Task: estimate the TPSS result for ordered Si0.5Sn0.5 (P63mc, hexagonal) (under biaxial strain of +1% in the (0001) plane, other dimensions fixed).
Answer: lowest zone-centre optic mode frequency (negative when imaginary) 44.47 cm^-1

Q: What does DFT (PBE) give for Cd3STe2 (I4/mmm)?
A: The average volume per atom is 26.4 Å³/atom.

Q: What does DFT (LDA) give for ScInGa2O6 (R3, rhombohedral) (remark: doubtful)?
A: The hole effective mass (harmonic mean over directions) is 1.874 m_e.

Q: What does PET-MAD-S 1.6 (machine-learned potential) give for ordered Sn0.25Ge0.375Si0.375 (Cm, monoclinic) (remark: without LO-TO splitting)?
A: The highest-frequency Γ mode without LO–TO splitting is 454 cm^-1.

Task: estimate the GLLB-SC result for silver(I) carbonate (P21/m, monoclinic).
Answer: electron effective mass 0.70 m_e

Task: estimate the AM05 result for a sheet of ZrPtSe4.
Answer: CBM depth below vacuum 4.80 eV

Task: estimate the PET-OMAD-S (machine-learned potential) result for CdSnSiGeO7 (P1, triclinic) (-2.4% axial strain in the [010] direction).
Answer: average volume per atom 12.4 Å³/atom

Task: estimate the DFT (PBE) result for Nb4C2PS (P-6m2) (+1.2% biaxial strain in the (0001) plane).
Answer: average DOS within approximately ±0.2 eV of the Fermi level 0.408 states/eV per atom, E_strain 3.253 meV atom⁻¹ and mean in-plane stress σ∥ (positive = tensile) 3.365 GPa